DFT results

r2SCAN+rVV10 predicts that Th (100) on a hexagonal ZnS (10-10) [4H polytype] substrate has a minimum distance across the interface d_min of 2.71 Å and an interfacial dipole of -0.73 eV.

r2SCAN+rVV10 predicts that Pm-3m HoMg(110) on P63/mmc BaAgSb(0001) has a minimum distance across the interface d_min of 3.54 Å and an interfacial dipole of 2.26 eV.